| formula | symmetry | method | result |
|---|---|---|---|
| KPtO₂ | #63 | DFT (r2SCAN) | electron mass (along c) 5.5 m_e |
| KIrZnH₆ | #149 | DFT (r2SCAN) | electron mass (in the ab plane) 0.80 m_e; electron mass (along c) 0.95 m_e |